DFT results

orthorhombic TiNbGe2 (Cmmm, no. 65) by DFT (PBEsol) (remark: without LO-TO splitting) => highest zone-center phonon frequency 288 cm⁻¹
monoclinic CoCu5 (P2/m, no. 10) by MEAM (force field) (remark: without LO-TO splitting) => highest zone-center phonon frequency 231 cm⁻¹
triclinic Al2GaPAs2 (P1, no. 1) by PET-MAD-S 1.6 (machine-learned potential) => bulk modulus 70 GPa
trigonal Te2MoO9 (P-3m1, no. 164) by HSEsol => computed band gap 1.54 eV
trigonal Sc2Ge2Te5 (P-3m1, no. 164), In dopant on a Ge site (InGe), 1/8 substitution by DFT (PBE) => computed widest gap near the Fermi level 0.333 eV, computed gap between filled and empty levels 0.000 eV
Rh3AgCu4 (P3m1) by PET-OMat-S (machine-learned potential) => bulk modulus 162 GPa
monoclinic ordered W0.25Mo0.75Si2 (C2/m, no. 12), neutral Si vacancy (VSi) (site 2 of 4), 36-atom host supercell by DFT (PBEsol) => density of states within about 0.4 eV of the Fermi level 0.320 states/eV per atom
monoclinic ordered Hf0.5Zr0.5O2 (Pc, no. 7) by DFT (PBEsol) => lattice constant a 5.056 Å, lattice constant b 5.034 Å, lattice constant c 5.240 Å, density 8.310 g/cm³, mean distance to the nearest neighbour 2.063 Å, β of the conventional cell 90.16 °
orthorhombic ScPb2NbO6 (Amm2, no. 38) by MACE-MPA-0 (machine-learned potential) => formation energy -2.41 eV per atom
monoclinic SnGeSi (010) surface (Cm, no. 8), H-capped slab of thickness 8.4 Å by DFT (PBEsol) => ionization potential 4.59 eV
orthorhombic Ti2TaCo6Al3 (Pmm2, no. 25) by DFT (PBEsol) => formation energy -0.36 eV per atom
monoclinic NiP2 (001) surface (C2/c, no. 15), t_film = 12.1 Å by r2SCAN meta-GGA => work function 5.09 eV
spinel MgIn2S4 by PET-MAD-S 1.6 (machine-learned potential) => highest zone-centre vibration of the computed cell 358.4 cm⁻¹
Ca3PbF8 (Cmmm), O substituting for F (next to 3 Ca, 6 F and 1 Pb), 1 in 16 by DFT (PBE) => lattice constant a 7.908 Å, lattice constant b 11.28 Å, lattice constant c 3.989 Å, mean distance from the doped site to its 10 nearest neighbours 2.662 Å, change in volume per atom -0.730 %
rhombohedral InGaZnO4 (R3m, no. 160), neutral O vacancy (VO) (next to 1 Ga and 3 Zn), 28-atom host supercell by DFT (PBEsol) => computed widest gap near the Fermi level 0.637 eV, computed gap between filled and empty levels 0.637 eV [measured: undoped InGaZnO4 (phase not stated): band gap 3.4 eV]
Sr2GaSbO6 (I4/m), (100) surface, 11.0 Å film by WC => ionization potential 5.84 eV
HfO2, slab cut parallel to the (100) plane, with a thickness of about 7 Å by DFT (PBEsol) => ionization potential 5.77 eV
rhombohedral PbSnSTe (11-20) surface (R3m, no. 160), t_film = 8.6 Å by DFT-LDA => surface energy 0.37 J/m²
CoAl, slab cut parallel to the (110) plane, around 10 angstroms thick, outermost aluminum swapped out for gallium by DFT (PBE) => net magnetic moment 0.04 μB per atom
trigonal ordered In0.5Ga0.5As (P3m1, no. 156), Ge dopant on an As site (GeAs) (next to 1 Ga and 3 In), 1/18 substitution by WC => computed gap between filled and empty levels 0.000 eV
C11b WSi2, neutral N interstitial (N_i), 27-atom host supercell by DFT (PBE) => largest shift of a host atom 0.225 Å
orthorhombic PdNiSi2 (110) surface (Pmm2, no. 25), t_film = 4.6 Å by r2SCAN meta-GGA => work function 4.87 eV
D023 ZrAl3, Ga dopant on an Al site (GaAl) (site 2 of 3), Ga doping level: 16.7% by DFT (PBE) => density of states within about 0.4 eV of the Fermi level 0.275 states/eV per atom
tetragonal InP (I-4m2, no. 119), (001) biaxial strain, ε_∥ = -0.5% by PBE0 => computed widest gap near the Fermi level 2.108 eV, computed gap between filled and empty levels 2.108 eV [measured: unstrained InP (phase not stated): band gap 1.35 eV (direct, approximate)]